DFT results

With rev-vdW-DF2, we obtain for silicon carbide (space group P3m1) (at 1 GPa) a unit-cell edge length a of 2.789 Å, a lattice constant c of 9.752 Å, a density of 3.040 g/cm^3, a mean nearest-neighbour distance of 1.791 Å, a shortest center-to-vertex distance in the Si coordination polyhedron of 1.765 Å and a longest Si–X distance (X = first-shell neighbor) of 1.977 Å. As measured, SiC (6H, P63mc) at ambient pressure has a density of 3210 kg/m³ (300 K).